{"compound": "W₂NbCN₂", "space_group": "#8", "method": "BEEF-vdW", "formation energy from the elements [eV per atom]": -0.47}
{"compound": "HfSnPtSe3S3", "space_group": "P1", "method": "rVV10", "formation energy from the elements [eV per atom]": -0.70}
{"compound": "MgZn4Se4Te", "space_group": "Cm", "method": "HSE06 hybrid DFT", "electron effective mass m* [m_e]": 0.14}
{"compound": "AlGa₂B₃N₂P₄", "space_group": "#8", "method": "r2SCAN meta-GGA", "remark": "without LO-TO splitting", "highest Γ-point phonon frequency [cm-1]": 914}